r2SCAN gives GaTa$_3$B (No. 63) a crystal density of 13.71 g/cm^3, a cohesion energy of 7.06 eV/atom and a density of states at the Fermi level of 0.359 per eV per atom.

r2SCAN predicts that Re$_2$SnO$_8$ (No. 164) has a crystal density of 5.51 g/cm^3, an energy relative to competing phases of 152 meV per atom and a cohesion energy of 5.38 eV/atom.

r2SCAN gives Mn$_5$La$_5$O$_{16}$ (No. 1) a crystal density of 6.59 g/cm^3, an energy relative to competing phases of 3 meV per atom, a cohesion energy of 6.09 eV/atom and a density of states at the Fermi level of 0.09 per eV per atom.

r2SCAN gives NaTlBaO3 (Cmcm) a crystal density of 7.24 g/cm^3, an energy relative to competing phases of 148 meV per atom and a cohesion energy of 3.86 eV/atom.